According to SevenNet-0 (machine-learned potential), CuSn2ZnO4 (copper tin zinc oxide) (space group P4mm, no. 99) (remark: doubtful: it includes the strain energy of another functional's geometry) has a formation energy of -1.05 eV/atom.
According to HSE, ScGe2SbTe5 (space group P3m1, no. 156) (-3% biaxial strain in the (0001) plane) has a calculated smallest direct gap of 0.623 eV.